Computed values

crystal  space group  case  method  remark  result
C6H7NTe3  P21/m  -  LDA  doubtful: it includes the strain energy of another functional's geometry  ΔE_f 0.19 eV atom⁻¹
PuTl3  Pm-3m  -  PET-OMat-S (machine-learned potential)  -  ΔE_f -0.06 eV atom⁻¹
Ti6ZnSn  P4/mmm  -1.5% biaxial strain in the (001) plane  r²SCAN  doubtful: the average over energy may be far from the value at the Fermi level itself, and can even change the other way  average DOS within approximately ±0.2 eV of the Fermi level 1.002 states/eV per atom
AgIrLa  Imma  -  r²SCAN  -  volume 20.4 Å³ per atom
Fe7Ni  Cmmm  +1.2% (001) biaxial strain  PBEsol  -  length of lattice vector a 2.839 Å; cell length b 3.975 Å; lattice parameter c 15.58 Å; D_calc 8.495 g cm⁻³; mean nearest-neighbour (NN) spacing 2.406 Å; shortest Ni nearest-neighbour distance 2.405 Å
S2Sc3Se2  C2/m  -  r²SCAN  -  average DOS within approximately ±0.2 eV of the Fermi level 0.436 states/eV per atom
Mg2O8P2Sr  R-3  -  HSE06  -  calculated direct gap E_g,dir 7.407 eV
SrRhIrGe2  I-4m2  +0.5% biaxial strain in the (110) plane  r²SCAN  -  average DOS within approximately ±0.2 eV of the Fermi level 0.245 states/eV per atom; strain energy 0.512 meV/atom; average in-plane stress (tensile positive) 0.997 GPa
Al3CoNi2  P4/mmm  using the CoNi2Ga3 cell parameters  r²SCAN+SOC  -  average DOS within approximately ±0.2 eV of the Fermi level 0.409 states/eV per atom
TaRuFeTl  F-43m  -  N12  -  volume 15.3 Å³ per atom
Ba3Ge2Si2  Immm  under 4.5 GPa pressure  PBEsol  -  calculated band gap 0.00 eV
Ir5W  Amm2  -1.2% (100) biaxial strain  r²SCAN  -  average DOS within approximately ±0.2 eV of the Fermi level 0.770 states/eV per atom; strain energy 9.806 meV/atom; average in-plane stress (tensile positive) -9.093 GPa